crystal	space group	system	theory	remark	result
clean monoclinic HfO2(-111)	-	ordered monolayer of the alcohol C12H26O (R-OH → RO* + H*, R = dodecyl, H* on a surface anion), coverage 4.58 molecules nm⁻², 2 per surface cell	BEEF-vdW on rev-vdW-DF2 geometries	this kind of calculation missed its lab check; such changes were mostly too negative; protons moved, so the layer isn't quite the equation's product	change in work function on coating (the step in the vacuum level, with no band bending) -1.59 eV
NiSi	Pnma	In solute, chemical potentials bounded by the elemental phases or spontaneous vacancy formation, competing compounds not considered	optB86b-vdW on r2SCAN geometries	the same calculation in r2SCAN missed its lab check; this route is in doubt	equilibrium activation energy of diffusion by Si vacancies, from its most stable site (Ni-rich) 2.08 eV; equilibrium activation energy of diffusion by Si vacancies, from its most stable site (Si-rich) 3.06 eV
gas-phase dissociative ionization e⁻ + GeH(OMe)3 → Ge(OMe)3 + H⁺ + 2 e⁻	-	-	r2SCAN-D4//ωB97X-D3(BJ)	not checked against measurements	thermochemical threshold energy at 0 K 16.88 eV
a-In-Ga-O (cation ratio In:Ga = 3:1)	-	O atom (bonded to 2 In and 1 Ga; 2.69 Å from the defect) at an O vacancy holding one H (charge -1; as H on metal; the missing O was bonded to 3 In and 1 Ga; nearest metals Ga at 1.6 Å, In at 2.3 Å, In at 2.6 Å, In at 3.0 Å and In at 3.6 Å)	HSE06 on r2SCAN geometries	such values missed their lab check; a learned potential made the glass; it may ionize in a larger cell; metals trap two of the electrons, and in HSE06 such forms are almost never as stable as charge +1	quadrupole coupling C_Q of ¹⁷O 5.59 MHz
a single Ta adatom on bare Si(100), with buckled dimers (p(2×2))	-	-	transition-state theory on PBEsol with r2SCAN+rVV10's prefactor	the same calculation in r2SCAN+rVV10 missed its lab check on barriers; assumes that the spin changes freely along the path	rate per path of hopping in the easiest direction (25 °C) 1.7e-30 s⁻¹; rate per path of hopping in the easiest direction (100 °C) 5.8e-22 s⁻¹; rate per path of hopping in the easiest direction (250 °C) 3.1e-12 s⁻¹; rate per path of hopping in the easiest direction (400 °C) 7.8e-07 s⁻¹
gas-phase dissociation ZnEt2(SMe2) → ZnEt2 + Me2S	-	-	r2SCAN-D4//ωB97X-D3(BJ)	not checked against measurements	bond dissociation energy at 0 K 0.32 eV
bare wurtzite ZnO(10-10)	-	ordered monolayer of the thiol C12H26S (R-SH → RS* + H*, R = dodecyl, H* on a surface anion), coverage 3.98 molecules nm⁻², 2 per surface cell	r2SCAN+rVV10 on rev-vdW-DF2 geometries	not checked against measurements	reaction energy per molecule (from the uncoated surface and the gas, negative if favourable) -2.91 eV
AlHCl2 adsorbate on the Al/Ir-terminated IrAl(110) facet	-	-	optB88-vdW//rev-vdW-DF2	the same calculation in rev-vdW-DF2 missed its lab check; a bond is so stretched that an adsorbate may be little more than its pieces	adsorption energy (negative if bound) -2.97 eV; formation energy (against Al(s), HCl(g) and H2(g)) -4.88 eV
P42/nmc tetragonal ZrO2, Ba on 9.38% of cation sites, compensating O vacancies on 4.69% of O sites	-	zero stress, one Zr29Ba3O61 special quasirandom structure (SQS)	DFT-HSE06	not checked against measurements; the tetragonal cell is distorted, and is tetragonal only on average	shortest edge of the pseudocubic cell 5.147 Å; middle edge of the pseudocubic cell 5.175 Å; longest edge of the pseudocubic cell 5.207 Å
gaseous Cr(CO)4⁺	-	cation of: tetracarbonylchromium	ωB97M-V//ωB97X-D3(BJ)	a ground state's spin is unsure	ground-state spin multiplicity 6
H-terminated Si(001)-2×1 (except at the reaction site)	-	reaction F* + H* → HF(g) (recombinative desorption) at the two atoms of one dimer (Si-F and Ge-H), periodic cell with a 2.36 nm² cross section	HSE06-D3(BJ)//r2SCAN+rVV10	not checked against measurements	reaction energy (to the separated products) 2.70 eV; reaction energy (to the adsorbed products, before desorption) 2.44 eV; desorption energy of the gaseous product 0.26 eV
a 2-atom Mo cluster on a free monolayer of MoS2, with one top S in 16 missing	-	-	r2SCAN+rVV10	this method missed its lab check; reactions weren't searched for, so a lower one may exist	energy of a form that breaks surface bonds, relative to the lowest intact form -0.56 eV